Q: What does r²SCAN give for MnNi6Zn2 (No. 69)?
A: The minimum Ni–Ni interatomic distance is 2.44 Å, the d_NN(Mn–Ni) is 2.52 Å and the d_NN(Ni–Zn) is 2.53 Å.

Q: What does r²SCAN give for BGaLa2Pt6 (No. 107)?
A: The d_NN(Pt–B) is 2.14 Å, the d_NN(Pt–Ga) is 2.35 Å and the d_NN(La–Pt) is 2.99 Å.

Task: estimate the r²SCAN result for Ba2Bi7Pd12 (No. 147).
Answer: d_NN(Pd–Bi) 2.72 Å and d_NN(Ba–Pd) 3.37 Å

Task: estimate the r²SCAN result for Tutton salt K2Cu(SeO4)2·6H2O.
Answer: d_NN(H–O) 0.98 Å, d_NN(Se–O) 1.64 Å, d_NN(Cu–O) 1.93 Å and d_NN(K–O) 2.74 Å

Task: estimate the r²SCAN result for strontium hexafluorozirconate (No. 166).
Answer: d_NN(Zr–F) 2.01 Å and d_NN(Sr–F) 2.64 Å

Q: What does r²SCAN give for C2EuKO6 (No. 15)?
A: The d_NN(C–O) is 1.27 Å, the d_NN(Eu–O) is 2.36 Å and the d_NN(K–O) is 2.79 Å.

Task: estimate the r²SCAN result for NaCa3OsO6 (R-3c).
Answer: d_NN(Os–O) 1.97 Å, d_NN(Na–O) 2.33 Å and d_NN(Ca–O) 2.37 Å

Q: What does r²SCAN give for CoMnSb (No. 129)?
A: The d_NN(Mn–Co) is 2.55 Å and the d_NN(Co–Sb) is 2.60 Å.

Task: estimate the r²SCAN result for AuMgMn2N (No. 123).
Answer: d_NN(Mn–N) 2.01 Å, d_NN(Mg–N) 2.14 Å and d_NN(Mg–Au) 2.84 Å

Task: estimate the r²SCAN result for Ni4PdV5 (No. 123).
Answer: d_NN(V–Ni) 2.55 Å, minimum Ni–Ni interatomic distance 2.56 Å, minimum Pd–Pd interatomic distance 2.56 Å and minimum V–V interatomic distance 2.56 Å

Task: estimate the r2SCAN+rVV10 result for C12H11Fe2NO8S2 (No. 2).
Answer: d_NN(H–C) 1.09 Å, d_NN(C–O) 1.15 Å, d_NN(N–C) 1.41 Å, d_NN(Fe–C) 1.76 Å and d_NN(C–S) 1.88 Å

Task: estimate the r²SCAN result for Ge3Ru2Tm3 (No. 63).
Answer: d_NN(Ru–Ge) 2.42 Å and d_NN(Tm–Ge) 2.90 Å